DFT results

According to r2SCAN+U, AlFeMgO₄ (Imma) has a compression modulus of 196 GPa.
According to r2SCAN, Sc₃LiSb₄ (Pm3̄m) has a compression modulus of 61 GPa.
According to PBEsol, V₅B₂S₂ (Cmce) has a compression modulus of 217 GPa.
According to r2SCAN, NbCaN₂ (R3̄m) has a compression modulus of 206 GPa.